DFT results

[B3LYP-D4/C-PCM with no outer waters] [Ga(CH₄N₂S)(H₂O)₅]³⁺(aq), octahedral, singlet, ligand bound by 1 S; ligand, in any protonation state: thiourea: Ga–S bond distance to the ligand = 2.347 angstrom, shortest Ga–O(aqua) bond length = 2.027 angstrom, Ga–H2O bond length (max) = 2.049 angstrom